DFT results

When CaHCl(001) on CaO(100) is calculated with r2SCAN+rVV10 with HSE06 band edges, the VBO (CaHCl relative to CaO) is -2.15 eV and the CBO (CaHCl relative to CaO) is -2.54 eV. When I4/mmm K2HgO2(110) on Pm-3m K3AuO(110) is calculated with r2SCAN+rVV10 with HSE06 band edges, the VBO (K2HgO2 relative to K3AuO) is -1.72 eV and the CBO (K2HgO2 relative to K3AuO) is 0.157 eV. We ran r2SCAN+rVV10 with HSE06 band edges on InAs(110) on MgO(100), lattice match 2 and found that its VBO (InAs relative to MgO) is 1.36 eV and its CBO (InAs relative to MgO) is -5.04 eV. We ran r2SCAN+rVV10 with HSE06 band edges on TlI(111) on Si(111) and found that its VBO (TlI relative to Si) is -0.751 eV and its CBO (TlI relative to Si) is 0.384 eV. When CsS(010) on CuInS2(101) is calculated with r2SCAN+rVV10 with HSE06 band edges, the VBO (CsS relative to CuInS2) is -0.344 eV and the CBO (CsS relative to CuInS2) is 1.17 eV. When Te2O5(001) on GaP(110) is calculated with r2SCAN+rVV10 with HSE06 band edges, the VBO (Te2O5 relative to GaP) is -2.47 eV and the CBO (Te2O5 relative to GaP) is -1.34 eV. We ran r2SCAN+rVV10 with HSE06 band edges on Au2O3(010) on YAlO3(001) and found that its VBO (Au2O3 relative to YAlO3) is 0.298 eV and its CBO (Au2O3 relative to YAlO3) is -4.56 eV. We ran r2SCAN+rVV10 with HSE06 band edges on YScO3(100) on GeSe(001) and found that its VBO (YScO3 relative to GeSe) is -2.56 eV and its CBO (YScO3 relative to GeSe) is 2.41 eV. We ran r2SCAN+rVV10 with HSE06 band edges on CaSO4(100) on Ge2As2Te5(0001) and found that its VBO (CaSO4 relative to Ge2As2Te5) is -4.00 eV and its CBO (CaSO4 relative to Ge2As2Te5) is 3.77 eV. We ran r2SCAN+rVV10 with HSE06 band edges on CuAlSe2(110) on CuInS2(110), lattice match 2 and found that its VBO (CuAlSe2 relative to CuInS2) is -0.00550 eV and its CBO (CuAlSe2 relative to CuInS2) is 1.12 eV. We ran r2SCAN+rVV10 with HSE06 band edges on hexagonal Si3N4(10-10) on Ba2ZrO4(001) and found that its VBO (Si3N4 relative to Ba2ZrO4) is 0.0656 eV and its CBO (Si3N4 relative to Ba2ZrO4) is 1.25 eV. When P21/m HfS3(001) on R-3c Al2O3(01-12) is calculated with r2SCAN+rVV10 with HSE06 band edges, the VBO (HfS3 relative to Al2O3) is 1.25 eV and the CBO (HfS3 relative to Al2O3) is -5.01 eV.